Computed values

Task: estimate the r2SCAN+U+rVV10 result for CoAgTlCl4 in I-4.
Answer: nearest neighbours (Co–Cl) 2.30 Å, nearest neighbours (Ag–Cl) 2.57 Å and nearest neighbours (Tl–Cl) 3.12 Å

Q: What does HSE06 give for ZnLiPSe4 in I-4?
A: The calculated band gap is 2.6 eV.

Task: estimate the r2SCAN result for AuIrCa6Sr2 in Fm-3m.
Answer: absorption of a small sphere in water (400 to 700 nm) 45 μm²/μm³ and absorption of a small sphere in water (700 to 1350 nm) 8.3 μm²/μm³

Q: What does r2SCAN give for Ag2NiMg5 in Pbam?
A: The absorption of a small sphere in water (400 to 700 nm) is 13 μm²/μm³ and the absorption of a small sphere in water (700 to 1350 nm) is 3.3 μm²/μm³.

Task: estimate the HSE06 result for Zr2PuN4 in Cmcm.
Answer: calculated band gap 0.0 eV

Q: What does r2SCAN give for CuFe4Ta in F-43m?
A: The mean Bader basin volume (Ta) is 14.6 Å³, the mean Bader basin volume (Fe) is 11.9 Å³ and the mean Bader basin volume (Cu) is 12.8 Å³.

Q: What does r2SCAN+rVV10 give for Sr2TlN in Cmcm?
A: The states at the Fermi level per eV per atom of its element (Sr 4d) is 0.20, the states at the Fermi level per eV per atom of its element (Tl 6s) is 0.025, the states at the Fermi level per eV per atom of its element (Tl 6p) is 0.87 and the states at the Fermi level per eV per atom of its element (N 2p) is 0.22.

Q: What does r2SCAN give for Y3Ir2Ge4 in C2/m?
A: The volume is 20 Å³/atom.